| formula | symmetry | case | theory | remark | result |
|---|---|---|---|---|---|
| Ca1 Rb2 Se4 Sn2(1 0 0) slab | C2/m | 7.7 Å film | PBEsol | - | γ_surf 0.18 J m-2 |
| Ge3 S4 Se2 Sn1 Te2 | Cm | - | rev-vdW-DF2 | - | V/N 23.8 Å3/atom |
| In1 N1 Sc2 | - | thin (101̄0)-oriented layer, about 14 Å thick (on the ordered crystal's own axes), with Al for the outermost In | r²SCAN | - | density of states within about 0.2 eV of the Fermi energy 0.620 states/eV per atom |
| ZnGeO₃ ilmenite | - | Cr-on-Zn substitution (Cr_Zn), 1 in 8 | mTASK | - | cell spin magnetic moment 3.995 μ_B; largest atomic spin magnetic moment 3.854 μ_B |
| Cu1 Ir2 Nb1(1 0 0) slab | I4/mmm | 7.9 Å film | HSE06 | - | theoretical energy gap 0.00 eV |
| ScAgZrS4 | Imma | neutral Ag vacancy, 28-atom cell | r2SCAN+rVV10 | - | theoretical largest gap near EF 0.994 eV; theoretical HOMO-LUMO gap 0.000 eV |
| WMoSe2Te2 | P-3m1 | Nb substituting for W, 1 in 6 | r²SCAN | - | theoretical largest gap near EF 0.264 eV; theoretical HOMO-LUMO gap 0.000 eV |
| As5 Ge1 Sc8 | I4̄ | Lu-on-Sc substitution (Lu_Sc) (site 2 of 2), 1 in 16 | TM | doubtful: it includes the strain energy of another functional's geometry | substitution energy 0.14 eV |
| RbGaSbH | P3m1 | neutral Rb interstitial, 36-atom cell, from the pure elements | r²SCAN | doubtful: the k-mesh, or the interpolation on it, may be too coarse | E_form 2.07 eV |
| Sc6ZnAl5 | Cmmm | neutral N interstitial, 36-atom cell | PBEsol | - | density of states within about 0.4 eV of the Fermi energy 0.486 states/eV per atom |
| Pd3 Sb2(0 1 0) slab | Ibam | 5.4 Å film | LDA | doubtful: it includes the strain energy of another functional's geometry | γ_surf 0.89 J m-2 |
| As2 In4 N1 Sb1 | R3m | neutral antisite In on the As sublattice (In_As) (site 1 of 2), 32-atom cell, from the pure elements | r2SCAN+SOC | doubtful: it includes the strain energy of another functional's geometry | E_form 2.00 eV |